TiSe2 in P63mc, at 1 GPa | HSE06+D3(BJ) (remark: doubtful: the average over energy may be far from the value at the Fermi level itself, and can even change the other way) | density of states within about 0.2 eV of the Fermi energy: 0.138 states/eV per atom
TiRu₂Al₅ in No. 10, on the lattice of TiNi2Al5 | HSE12s | density of states within about 0.2 eV of the Fermi energy: 0.458 states/eV per atom
Zr₆O₂N in No. 162 | DFT-r2SCAN | density of states within about 0.2 eV of the Fermi energy: 0.383 states/eV per atom | G_Hill: 102.0 GPa | modulus of elasticity (Hill average): 255.4 GPa | elastic stiffness coefficient c11: 324.1 GPa | elastic stiffness coefficient c12: 82.66 GPa | elastic stiffness coefficient c13: 102.7 GPa
TaNbRu₃Co₃ in No. 115 | DFT-r2SCAN | density of states within about 0.2 eV of the Fermi energy: 1.026 states/eV per atom
Nb4CrCuB4 in P4/m | DFT-r2SCAN | density of states within about 0.2 eV of the Fermi energy: 0.230 states/eV per atom | G_Hill: 177.6 GPa | modulus of elasticity (Hill average): 433.5 GPa | elastic stiffness coefficient c11: 444.7 GPa | elastic stiffness coefficient c12: 153.5 GPa | elastic stiffness coefficient c13: 170.3 GPa
FePt₂Ni in No. 123, +1% uniaxial strain along [100] | DFT-r2SCAN | density of states within about 0.2 eV of the Fermi energy: 0.598 states/eV per atom | electron spin polarization in an energy window around EF: -53.73 % | largest on-site spin moment: 3.420 Bohr magnetons
Sc4Ir3 in R-3m | DFT-HSE06 | density of states within about 0.2 eV of the Fermi energy: 0.545 states/eV per atom
Fe₄IrMnSi₂ in No. 115 | DFT-PBEsol | density of states within about 0.2 eV of the Fermi energy: 0.959 states/eV per atom | electron spin polarization in an energy window around EF: 37.87 % | largest on-site spin moment: 2.452 Bohr magnetons | orbital contribution to the magnetic moment of the most magnetic element: 0.037 Bohr magnetons
TiAg in No. 221, on the lattice of TiRu | DFT-PBEsol | density of states within about 0.2 eV of the Fermi energy: 1.234 states/eV per atom | average band velocity magnitude at EF: 2.923 10⁵ m/s | electron spin polarization in an energy window around EF: 11.49 % | elastic stiffness coefficient c11: 256.7 GPa | elastic stiffness coefficient c12: 261.8 GPa | elastic stiffness coefficient c44: 103.8 GPa
Ca2N2Br in C2/c, -1% biaxial strain in the (010) plane | DFT-PBEsol (remark: doubtful: the average over energy may be far from the value at the Fermi level itself, and can even change the other way) | density of states within about 0.2 eV of the Fermi energy: 0.397 states/eV per atom
WInOCl₄ in No. 12, on the lattice of WInOBr4 | OFR2 (remark: doubtful: the average over energy may be far from the value at the Fermi level itself, and can even change the other way) | density of states within about 0.2 eV of the Fermi energy: 0.834 states/eV per atom
Sr₂PdAl in No. 160 | DFT-PBEsol | density of states within about 0.2 eV of the Fermi energy: 0.803 states/eV per atom | average band velocity magnitude at EF: 4.110 10⁵ m/s | G_Hill: 6.41 GPa | modulus of elasticity (Hill average): 17.68 GPa | elastic stiffness coefficient c11: 45.39 GPa | elastic stiffness coefficient c12: 33.67 GPa
Ti2PdNiSi4 in Pm, -3.6% uniaxial strain along [010], other dimensions held | rev-vdW-DF2 | density of states within about 0.2 eV of the Fermi energy: 0.395 states/eV per atom
CrMnPt₆ in No. 123, -2% biaxial strain in the (110) plane | DFT-r2SCAN | density of states within about 0.2 eV of the Fermi energy: 1.012 states/eV per atom | electron spin polarization in an energy window around EF: 41.05 % | largest on-site spin moment: 4.048 Bohr magnetons | direction-averaged in-plane stress σip (positive for tension): -7.321 GPa
Hf₄Mn in No. 72, +1% biaxial strain in the (001) plane | DFT-PBEsol | density of states within about 0.2 eV of the Fermi energy: 1.195 states/eV per atom | electron spin polarization in an energy window around EF: -4.61 % | largest on-site spin moment: 0.834 Bohr magnetons | strain energy: 1.999 meV per atom | direction-averaged in-plane stress σip (positive for tension): 1.619 GPa
Ni₂AgAl₄ in No. 160, on the lattice of Ni2CuAl4 | DFT-HSE06 | density of states within about 0.2 eV of the Fermi energy: 0.313 states/eV per atom
Ta₃Cu₄ in No. 139 | SCAN | density of states within about 0.2 eV of the Fermi energy: 0.688 states/eV per atom
Zr₅S₄ in No. 87 | WC | density of states within about 0.2 eV of the Fermi energy: 0.732 states/eV per atom
tetrataenite (FeNi) | HSE03 | density of states within about 0.2 eV of the Fermi energy: 0.424 states/eV per atom | electron spin polarization in an energy window around EF: -51.79 % | largest on-site spin moment: 3.035 Bohr magnetons [measured: Fe0.5Ni0.5 (alloy, Fm-3m): ordered moment 2.6 μB (for Fe, neutron diffraction and magnetometry)]
Co₂RhNi₂Al₅ in No. 38 | MS1 | density of states within about 0.2 eV of the Fermi energy: 0.484 states/eV per atom
Ir₃AlB in No. 166, on the lattice of Ir3InB | DFT-r2SCAN | density of states within about 0.2 eV of the Fermi energy: 0.574 states/eV per atom
MgSc2Ir in P4/mmm, +1% biaxial strain in the (110) plane, other dimensions held | DFT-PBEsol | density of states within about 0.2 eV of the Fermi energy: 0.626 states/eV per atom | average band velocity magnitude at EF: 3.863 10⁵ m/s | strain energy: 1.833 meV per atom | direction-averaged in-plane stress σip (positive for tension): 1.574 GPa
Sr₂Cu₃O₅ in No. 65, -2% biaxial strain in the (010) plane | BLYP | density of states within about 0.2 eV of the Fermi energy: 0.304 states/eV per atom
CrCu₃Te₄ in No. 215 | DFT-HSE06 | density of states within about 0.2 eV of the Fermi energy: 0.296 states/eV per atom | electron spin polarization in an energy window around EF: 5.22 % | largest on-site spin moment: 3.064 Bohr magnetons
Hf3SSeTe4 in P3m1, +1.6% biaxial strain in the (0001) plane | rev-vdW-DF2 | density of states within about 0.2 eV of the Fermi energy: 0.215 states/eV per atom | strain energy: 3.610 meV per atom | direction-averaged in-plane stress σip (positive for tension): 1.344 GPa
LaAuCuGa₂ in No. 129, +1% biaxial strain in the (001) plane | OFR2 | density of states within about 0.2 eV of the Fermi energy: 0.572 states/eV per atom
Sr₄CoAg₃ in No. 166 | PBEsol+SOC (remark: not the ground state) | density of states within about 0.2 eV of the Fermi energy: 1.210 states/eV per atom | largest on-site spin moment: 1.367 Bohr magnetons | maximum on-site orbital magnetic moment (absolute value): 0.280 Bohr magnetons
W3Ta2NbAl2 in Pm | HSE12s | density of states within about 0.2 eV of the Fermi energy: 0.717 states/eV per atom
Hf₂Nb₃Te₄ in No. 8 | DFT-HSE06 | density of states within about 0.2 eV of the Fermi energy: 0.316 states/eV per atom
Ni₃Si in No. 221, -2% biaxial strain in the (110) plane | MS-PBEl | density of states within about 0.2 eV of the Fermi energy: 0.533 states/eV per atom | average band velocity magnitude at EF: 1.684 10⁵ m/s | strain energy: 12.13 meV per atom | direction-averaged in-plane stress σip (positive for tension): -9.538 GPa
Zr₅TaGe₄ in No. 83, +1% biaxial strain in the (001) plane | DFT-r2SCAN (remark: doubtful: the k-mesh, or the interpolation on it, may be too coarse) | density of states within about 0.2 eV of the Fermi energy: 0.640 states/eV per atom
Ti2Mo2C3N in R-3m | vdW-DF2 | density of states within about 0.2 eV of the Fermi energy: 0.367 states/eV per atom